| Compound | Case | Functional | Remark | 0 K thermochemical threshold energy [eV] |
|---|---|---|---|---|
| dissociative ionization of gaseous BClBr₂ into BClBr + Br⁺ + 2 e⁻ by electron impact | - | r²SCAN-D4//ωB97X-D3(BJ) | not checked against measurements | 15.96 |
| gas-phase dissociative attachment (e + CHF₂CH₂ → CH₂ + CHF₂⁻) | parent molecule: 2,2-difluoroethyl radical | PBE0-D3(BJ)//ωB97X-D3(BJ) | not checked against measurements | 3.83 |
| gas-phase ion-pair formation e⁻ + BMe2(NMe2) → BMe(NMe2)⁺ + CH3⁻ + e⁻ | - | ωB97M-V//ωB97X-D3(BJ) | not checked against measurements | 9.89 |
| reaction HfCl(NH₂)₂(g) + e⁻ → HfCl(NH₂)⁺(g) + NH₂⁻(g) + e⁻ | - | PBE0-D3(BJ)//ωB97X-D3(BJ) | not checked against measurements | 10.69 |
| gas-phase ion-pair formation e⁻ + Ti(MeCp)Cl3 → Ti(MeCp)Cl2⁺ + Cl⁻ + e⁻ | - | ωB97M-V//ωB97X-D3(BJ) | not checked against measurements | 7.59 |
| the gas-phase dissociative ionization e⁻ + RuCl2(OH) → RuCl(OH) + Cl⁺ + 2 e⁻ | - | r²SCAN-D4//ωB97X-D3(BJ) | not checked against measurements; a ground state's spin is unsure | 16.05 |
| gas-phase dissociative electron attachment e⁻ + SnH3(OSiMe3) → SnH3⁻ + OSiMe3 | - | PBE0-D3(BJ)//ωB97X-D3(BJ) | not checked against measurements | 2.04 |
| reaction SnCl(NH₂)(g) + e⁻ → Sn(NH₂)⁺(g) + Cl(g) + 2e⁻ | - | ωB97M-V//ωB97X-D3(BJ) | not checked against measurements | 10.69 |
| the gas-phase dissociative electron attachment e⁻ + TeEtF → TeF⁻ + C2H5 | - | PBE0-D3(BJ)//ωB97X-D3(BJ) | not checked against measurements | 0.12 |
| reaction CHF₂Cl(g) + e⁻ → CHF₂⁺(g) + Cl(g) + 2e⁻ | - | PBE0-D3(BJ)//ωB97X-D3(BJ) | - | 12.39 |
| gas-phase dissociative attachment (e + AlCl(NiPr₂) → NiPr₂ + AlCl⁻) | - | B2GP-PLYP-D3(BJ)//ωB97X-D3(BJ) | not checked against measurements | 1.81 |
| gas-phase ion-pair formation e⁻ + SnMeBr3 → SnMeBr2⁺ + Br⁻ + e⁻ | - | ωB97M-V//ωB97X-D3(BJ) | not checked against measurements | 7.48 |
| gas-phase dissociative electron attachment e⁻ + HfCl3(OMe) → HfCl2(OMe) + Cl⁻ | - | r²SCAN-D4//ωB97X-D3(BJ) | not checked against measurements | 1.72 |
| the gas-phase dissociative electron attachment e⁻ + Se(OH)(OMe) → Se(OMe) + OH⁻ | - | CCSD(T)//ωB97X-D3(BJ) | not checked against measurements | 1.12 |
| Cl⁻ formation from gaseous TaFCl₄ by electron-induced ion-pair dissociation, leaving TaFCl₃⁺ | - | B2GP-PLYP-D3(BJ)//ωB97X-D3(BJ) | not checked against measurements | 7.55 |
| gas-phase dissociative electron attachment e⁻ + tBuCOOH → (CH3)3CCO2⁻ + H | parent molecule: pivalic acid | r²SCAN-D4//ωB97X-D3(BJ) | not checked against measurements | 1.22 |
| gas-phase dissociative ionization e⁻ + AsCl2(NHtBu) → AsCl2 + NHtBu⁺ (rearranged) + 2 e⁻ | - | PBE0-D3(BJ)//ωB97X-D3(BJ) | not checked against measurements | 7.68 |
| gas-phase dissociative electron attachment e⁻ + ZnMe(O2CH) → Zn(O2CH) + CH3⁻ | - | r²SCAN-D4//ωB97X-D3(BJ) | not checked against measurements | 3.04 |
| the gas-phase ion-pair formation e⁻ + ZnCl(OCH2CF3) → Zn(OCH2CF3)⁺ (rearranged) + Cl⁻ + e⁻ | - | ωB97M-V//ωB97X-D3(BJ) | not checked against measurements | 9.18 |
| gas-phase dissociative electron attachment e⁻ + ZnCl(hfac) → ZnCl⁻ + hfac | hfac: hexafluoroacetylacetonato | r²SCAN-D4//ωB97X-D3(BJ) | not checked against measurements | 2.15 |
| gas-phase dissociative electron attachment e⁻ + SiF3(NEt2) → SiF3⁻ + NEt2 | - | PBE0-D3(BJ)//ωB97X-D3(BJ) | not checked against measurements | 2.00 |
| dissociative ionization of gaseous SiCl(OSiH₃) into Si(OSiH₃) + Cl⁺ + 2 e⁻ by electron impact | - | B2GP-PLYP-D3(BJ)//ωB97X-D3(BJ) | not checked against measurements | 17.48 |
| Br⁻ formation from gaseous AlBr₂ by electron-induced ion-pair dissociation, leaving AlBr⁺ | - | CCSD(T)//ωB97X-D3(BJ) | not checked against measurements | 8.10 |
| the gas-phase dissociative electron attachment e⁻ + AsFCl → AsCl + F⁻ | - | r²SCAN-D4//ωB97X-D3(BJ) | not checked against measurements | 1.11 |